Q: What does PET-OMAD-S (machine-learned potential) give for the (100) SrLa$_7$ surface (space group Immm, No. 71) (5.5 Å film)?
A: The E$_{surf}$ is 0.66 J/m^2.

Task: estimate the HSE06 hybrid DFT result for the (100) SrPd$_2$Sb surface (space group Pnma, No. 62) (11.6 Å film) (remark: doubtful: it includes the strain energy of another functional's geometry).
Answer: E$_{surf}$ 0.97 J/m^2

Q: What does r²SCAN+D3(BJ)-ATM give for the (100) Li$_2$AcBS$_4$ surface (space group I$\bar{4}$2m, No. 121) (15.8 Å film)?
A: The E$_{surf}$ is 0.94 J/m^2.

Q: What does r²SCAN+rVV10 give for the (001) CoPt$_2$ surface (space group I4$_1$/amd, No. 141) (11.4 Å film) (remark: doubtful: it includes the strain energy of another functional's geometry)?
A: The E$_{surf}$ is 2.72 J/m^2.

Q: What does spline MEAM (force field) give for the (311) facet of wolfram (W) (space group Pm$\bar{3}$n, No. 223) (5.9 Å film)?
A: The E$_{surf}$ is 3.20 J/m^2.
In experiments on W (Im-3m), the mean surface energy is 2.9 J/m² (crystal-vapor).

Q: What does r2SCAN meta-GGA give for the (11-20) surface of In2AlNAs2 (space group P3m1) (7.9 Å film)?
A: The E$_{surf}$ is 0.52 J/m^2.

Task: estimate the r²SCAN+SOC result for the (10$\bar{1}$0) Zr$_2$TiAl$_3$ surface (space group P6$_3$/mmc, No. 194) (4.7 Å film) (remark: doubtful: it includes the strain energy of another functional's geometry).
Answer: E$_{surf}$ 1.70 J/m^2

Q: What does r2SCAN meta-GGA give for the (10$\bar{1}$0) TiAl$_2$ surface (space group P6$_3$/mmc, No. 194) (4.4 Å film)?
A: The E$_{surf}$ is 1.64 J/m^2.

Q: What does r2SCAN meta-GGA give for the (11$\bar{2}$0) Ti$_4$CrAlN$_2$ surface (space group P$\bar{6}$m2, No. 187) (7.3 Å film) (remark: doubtful)?
A: The E$_{surf}$ is 2.34 J/m^2.

Q: What does HISS give for the (010) surface of MgPb3S3Se (space group Cm) (4.1 Å film) (remark: doubtful: it includes the strain energy of another functional's geometry)?
A: The E$_{surf}$ is 0.19 J/m^2.

Task: estimate the r²SCAN+SOC result for the (10-10) surface of AgF (space group P63/mmc) (5.3 Å film) (remark: doubtful: this method may have relaxed the cell to another structure than the given one).
Answer: E$_{surf}$ 0.41 J/m^2

Task: estimate the GGA-PBEsol result for the (111) L12 ScRh$_3$ surface (9.0 Å film).
Answer: E$_{surf}$ 2.10 J/m^2